DFT-PBEsol gives the (001) surface of MgCuAl2 in Cmcm (10.6 Å film) a mean distance to the nearest neighbour of 2.522 Å, a distance between the film's outermost nuclei of 9.737 Å and a shortest distance between two atoms of 2.463 Å.
DFT-PBE gives Al2CoPtRu2(110) surface in P4mm (6.2-Å-thick slab) a mean distance to the nearest neighbour of 2.499 Å, a distance between the film's outermost nuclei of 4.429 Å and a shortest distance between two atoms of 2.398 Å.
DFT-PBEsol predicts that HZO(100) surface in P21 (15.1-Å-thick slab) has a mean distance to the nearest neighbour of 2.061 Å, a distance between the film's outermost nuclei of 14.30 Å and a shortest distance between two atoms of 1.953 Å.
DFT (LDA) gives CoOsSb4(110) surface in P2/m (11.3-Å-thick slab) a mean distance to the nearest neighbour of 2.482 Å, a distance between the film's outermost nuclei of 9.442 Å and a shortest distance between two atoms of 2.426 Å.